First-principles data

Calculations on B1 C2 Cu2 (I4/mmm) with DFT-PBE yield an E_f of 0.91 eV atom⁻¹.

Calculations on Al2 Hf1 O6 Sr1 (R32) with RPBE yield a calculated band gap of 3.75 eV.